With r2SCAN+rVV10 with HSE06 band edges, we obtain for Ge on P's site in SrCaP2 in P-62m (site 2e at 0 0 0.19) a number of unpaired spins in charge state +1 of 2, a number of unpaired spins in charge state 0 of 1 and a number of unpaired spins in charge state -1 of 0.00.

With r2SCAN+rVV10 with HSE06 band edges, we obtain for interstitial O in Hg2GeO4 in Fddd (remark: further charges may be stable) a zero-phonon line for electron capture in charge state +1 of 1.45 eV, a reorganization energy for electron capture by the q = +1 defect of 1.13 eV, a ⟨ħω⟩ (e⁻ capture, initial q = +1) of 61 meV and a classical activation energy for non-radiative electron capture by a centre of charge +1 of 0.02 eV.

Calculations on Y4N3 in R-3m with r2SCAN+rVV10 yield a formation energy from the elements of -1.72 eV per atom.

Calculations on Nb$_2$NiS$_4$Se$_2$ in C2/m with r2SCAN+rVV10 yield an energy cost of exfoliation per unit area (ΔE$_{exf}$) of 20.9 meV/Å², a per-atom exfoliation energy of 69 meV atom⁻¹, a single-layer electronic density of states at the Fermi energy of 0.22 per eV per atom, an energy overlap between the valence and conduction bands of a single layer of 0.39 eV and a work function W of the 2D sheet of 5.57 eV.

As measured, HgTe (F-43m) has an electron affinity of 5.5 eV. With r2SCAN+rVV10, we obtain for the (11-20) surface of HgTe in P3221 (ending in Hg (out of 3 Hg) over 2 Te and 3 Hg, from the bulk band edges) an EA of 4.23 eV.

With r2SCAN with HSE06 band edges, we obtain for La on Ba's site in Ba2CaWO6 in I4/m (remark: further charges may be stable) a zero-phonon line (ZPL) for hole capture at q = 0 of 3.71 eV, a relaxation energy for hole capture in charge state 0 of 0.90 eV, an average phonon energy for hole capture in charge state 0 of 76 meV, a lower limit on the Huang–Rhys factor for hole capture by a center of charge 0 of 11.9, a classical energy barrier for hole capture by multiphonon emission at charge 0 of 2.21 eV and a PL band maximum ħω_max for radiative capture of a VBM hole in charge state 0 of 2.82 eV.

With DFT-HSE06, we obtain for the (010) surface of Ba2MgSi2O7 in C2/c (ending in 2 Ba over 2 O, from the bulk band edges) an EA of -1.34 eV.

Calculations on a potassium substitutional on barium ($\mathrm{K_{Ba}}$) in hexagonal perovskite Ba$_3$MgO$_9$Sb$_2$ (crystallographic site 4f, x/a = 1/3, y/b = 2/3, z/c = 0.09) with r2SCAN with HSE06 band edges (remark: further charges may be stable) yield a number of unpaired spins in charge state 0 of 1 and a number of unpaired spins in charge state -1 of 0.00.

With DFT-r2SCAN, we obtain for the CGa$_6$Ta$_{10}$(10$\bar{1}$1) surface in P$\bar{3}$1m (Ta-terminated, with TaGa beneath) an isotropic part of the surface stress tensor (positive for tension) of 2.1 N/m.

With DFT-HSE06, we obtain for the F$_7$SrTa(1 0 $\bar{1}$) surface in P2$_1$/m (F-terminated, with 2 F beneath, from the bulk band edges) a valence band maximum below the vacuum level of 11.19 eV.

With DFT-r2SCAN, we obtain for the (101) surface of Hf2ZrAl in P4/mmm (ending in HfAl over HfZr and, on the other side, ending in HfZr over HfAl) an average surface energy of 2.11 J m-2 and a mean tensile surface stress averaged over in-plane directions of 2.0 N/m.

With DFT-HSE06, we obtain for the vacancy-chlorine pair ($\mathrm{v_{W}}$–$\mathrm{Cl_{S}}$) in 2H-tungsten disulfide in P6$_3$/mmc an association energy ($\mathrm{Cl_{S}}^{•}$ + $\mathrm{v_{W}}$′ -> ($\mathrm{Cl_{S}}$-$\mathrm{v_{W}}$)$^{×}$, positive means attraction) of 1.87 eV, an association energy ($\mathrm{Cl_{S}}^{•}$ + $\mathrm{v_{W}}$′′ -> ($\mathrm{Cl_{S}}$-$\mathrm{v_{W}}$)′, positive means attraction) of 2.36 eV and an association energy ($\mathrm{Cl_{S}}^{×}$ + $\mathrm{v_{W}}$′′ -> ($\mathrm{Cl_{S}}$-$\mathrm{v_{W}}$)′′, positive means attraction) of 2.58 eV.

With r2SCAN with HSE06 band edges, we obtain for Ag on Ba's site in BaAgSF in P4/nmm an acceptor ionization energy (-/0) of 0.07 eV and a (-/0) defect level below the bottom of the conduction band of 2.45 eV.

With DFT-r2SCAN, we obtain for the PRhZr(1 0 0) surface in Pnma (Zr-terminated, with Rh beneath) an outward displacement of the outermost Zr atoms relative to the slab centre of -0.27 Å.

Calculations on a missing zinc atom ($\mathrm{v_{Zn}}$) in S$_3$Sr$_2$Zn in Pnma with r2SCAN with HSE06 band edges yield a zero-phonon line for electron capture in charge state -1 of 2.20 eV, a reorganization energy for electron capture by the q = -1 defect of 0.62 eV, a ⟨ħω⟩ (e⁻ capture, initial q = -1) of 23 meV, a Huang–Rhys factor (lower bound) for electron capture in the -1 charge state of 27.0, a classical activation energy for non-radiative electron capture by a centre of charge -1 of 1.02 eV and an emission maximum assuming radiative electron capture by a center of charge -1 of 1.58 eV.

Calculations on NbO$_4$Zr in I4$_1$md with DFT-r2SCAN yield a formation energy from the elements of -3.17 eV per atom.

Calculations on the S$_4$Ta(1 1 $\bar{1}$) surface in C2/c (terminated by 3 S, with S beneath, from the bulk band edges) with r2SCAN+rVV10 yield an EA of 3.88 eV.

With DFT-r2SCAN, we obtain for the OSc$_4$(1 1 0) surface in Cmce (O-terminated, with 2 Sc beneath) a work function φ of 3.39 eV.

Calculations on F vacancy in MgF2 in Pbcn with r2SCAN with HSE06 band edges yield a number of unpaired spins in charge state +1 of 0.00, a number of unpaired spins in charge state 0 of 1 and a number of unpaired spins in charge state -1 of 0.00.

Calculations on a nitrogen substitutional on sulfur ($\mathrm{N_{S}}$) in O$_7$S$_3$Si$_2$Y$_4$ in I4$_1$/amd (Wyckoff site 16f, x = 0.35, y = 0, z = 0, optimal growth conditions for forming this defect) with r2SCAN with HSE06 band edges yield a formation energy at the VBM for charge state 0 of 3.85 eV and a formation energy at the VBM for charge state -1 of 4.68 eV.

Calculations on a random solid solution of Ge(Se$_{0.75}$S$_{0.25}$)$_2$ in Fdd2 with DFT-HSE06 yield an energy gap E$_g$ from the VBM to the CB valley at k ≈ (0, 0, 0.29) of 2.67 eV and a band gap to the lowest conduction band at (0, 1, 0) on the Brillouin zone boundary of 2.77 eV.

Calculations on a neutral missing oxygen atom ($\mathrm{v_{O}}$) in hexagonal lanthanum oxysulfide in P$\bar{3}$m1 (in the oxygen-rich limit) with DFT-r2SCAN yield an E$_f$ of 6.65 eV.

Calculations on the F$_6$IrNi(0001) surface in P$\bar{3}$1c (terminated by 3 F, with Ir beneath, from the bulk band edges) with DFT-r2SCAN yield a valence band maximum below the vacuum level of 8.46 eV.

Calculations on a missing magnesium atom ($\mathrm{v_{Mg}}$) in ordered Mg$_{0.5}$Cd$_{0.5}$O in Cm (2a site at (0, 0, 0)) with r2SCAN with HSE06 band edges (remark: further charges may be stable) yield a number of unpaired spins in charge state +2 of 0.00, a number of unpaired spins in charge state -1 of 1 and a number of unpaired spins in charge state -2 of 0.00.